| compound | space group | case | observed | theory | result |
|---|---|---|---|---|---|
| F3 Ir1 Sn3 | #204 | - | - | r2SCAN+rVV10 | crystal density 7.75 g cm⁻³; atomization energy per atom 4.67 eV/atom |
| As3 Cu2 P1 Si2 | #11 | - | - | r²SCAN | crystal density 4.51 g cm⁻³; decomposition energy ΔEd (compound minus competing phases) 122 meV per atom; atomization energy per atom 3.65 eV/atom; electronic DOS g(EF) 0.11 per eV per atom |
| Ni1 O3 Pt1 | #148 | - | - | r2SCAN+U | crystal density 9.47 g cm⁻³; decomposition energy ΔEd (compound minus competing phases) 10 meV per atom |
| In6 Pb4 Zn1 | #139 | - | - | r²SCAN | crystal density 8.51 g cm⁻³; decomposition energy ΔEd (compound minus competing phases) 24 meV per atom; atomization energy per atom 2.45 eV/atom; electronic DOS g(EF) 0.46 per eV per atom |
| Ge3 Li1 Te4 | #221 | - | - | r2SCAN+rVV10 | crystal density 6.07 g cm⁻³; decomposition energy ΔEd (compound minus competing phases) 78 meV per atom; atomization energy per atom 3.18 eV/atom; electronic DOS g(EF) 0.71 per eV per atom |
| As3 Ge2 Si1 | #12 | treated as non-magnetic | - | r²SCAN | crystal density 3.99 g cm⁻³; atomization energy per atom 3.53 eV/atom |
| Sb1 Se1 Sn2 | #123 | - | - | r²SCAN | crystal density 6.50 g cm⁻³; atomization energy per atom 3.07 eV/atom; electronic DOS g(EF) 0.384 per eV per atom |
| Fe-langasite Ba₃Fe₃NbSi₂O₁₄ | - | - | - | r2SCAN+U | crystal density 4.73 g cm⁻³; decomposition energy ΔEd (compound minus competing phases) 3 meV per atom |
| trifluorosulfonium tetrafluoroborate | #198 | treated as non-magnetic | - | r2SCAN+rVV10 | crystal density 2.55 g cm⁻³; atomization energy per atom 4.12 eV/atom |
| Bi2 Pb1 | #164 | - | - | r2SCAN+rVV10 | crystal density 10.35 g cm⁻³; decomposition energy ΔEd (compound minus competing phases) 74 meV per atom; atomization energy per atom 2.66 eV/atom; electronic DOS g(EF) 0.63 per eV per atom |
| aluminium vanadate | #2 | - | - | r2SCAN+rVV10 | crystal density 3.36 g cm⁻³; decomposition energy ΔEd (compound minus competing phases) -23 meV per atom; atomization energy per atom 6.24 eV/atom |
| Ag1 Li5 Ta2 Te8 | #111 | - | - | r²SCAN | crystal density 4.41 g cm⁻³; decomposition energy ΔEd (compound minus competing phases) 28 meV per atom; atomization energy per atom 3.52 eV/atom |
| Al2 C3 Y2 | #166 | - | - | r²SCAN | crystal density 4.55 g cm⁻³; decomposition energy ΔEd (compound minus competing phases) -10 meV per atom; atomization energy per atom 5.95 eV/atom |
| BaSr8La3O12 | P4/mmm | - | - | r²SCAN | crystal density 5.77 g cm⁻³; decomposition energy ΔEd (compound minus competing phases) 97 meV per atom; atomization energy per atom 5.51 eV/atom; electronic DOS g(EF) 0.22 per eV per atom |
| Al1 F1 S1 | #119 | - | - | r²SCAN | crystal density 2.65 g cm⁻³; decomposition energy ΔEd (compound minus competing phases) 56 meV per atom; atomization energy per atom 4.83 eV/atom |
| Al16 Ba8 O31 | #1 | - | - | r²SCAN | crystal density 4.07 g cm⁻³; decomposition energy ΔEd (compound minus competing phases) 14 meV per atom; atomization energy per atom 6.21 eV/atom |
| W2ReB6 | Cmcm | - | - | r²SCAN | crystal density 12.20 g cm⁻³; decomposition energy ΔEd (compound minus competing phases) 4 meV per atom; atomization energy per atom 7.13 eV/atom; electronic DOS g(EF) 0.25 per eV per atom |
| B2 Ir1 Rh1 | #187 | - | - | r²SCAN | crystal density 12.78 g cm⁻³; decomposition energy ΔEd (compound minus competing phases) 6 meV per atom; atomization energy per atom 6.58 eV/atom; electronic DOS g(EF) 0.13 per eV per atom |
| Al1 Be2 F7 | #148 | - | - | r²SCAN | crystal density 2.35 g cm⁻³; decomposition energy ΔEd (compound minus competing phases) 7 meV per atom; atomization energy per atom 5.38 eV/atom |
| Ni1 O4 Zn3 | #36 | - | - | r2SCAN+U | crystal density 5.61 g cm⁻³; decomposition energy ΔEd (compound minus competing phases) 88 meV per atom |
| Ge1 Sc1 Te1 | #129 | - | - | r²SCAN | crystal density 6.09 g cm⁻³; decomposition energy ΔEd (compound minus competing phases) 143 meV per atom; atomization energy per atom 4.25 eV/atom; electronic DOS g(EF) 0.48 per eV per atom |
| aluminum telluride | #36 | - | Al2Te3 (hexagonal): density 4.5 g/cm³ (298 K); Al2Te3 (phase not stated): cohesive energy 3.36 eV per atom (heats of formation) | r²SCAN | crystal density 4.48 g cm⁻³; decomposition energy ΔEd (compound minus competing phases) 50 meV per atom; atomization energy per atom 3.31 eV/atom |
| YAg3Te3 | R3m | - | - | r2SCAN+rVV10 | crystal density 6.60 g cm⁻³; decomposition energy ΔEd (compound minus competing phases) 58 meV per atom; atomization energy per atom 3.63 eV/atom |
| Cs1 Mn1 P1 | #129 | - | - | r2SCAN+rVV10 | crystal density 4.60 g cm⁻³; decomposition energy ΔEd (compound minus competing phases) -117 meV per atom; atomization energy per atom 3.28 eV/atom |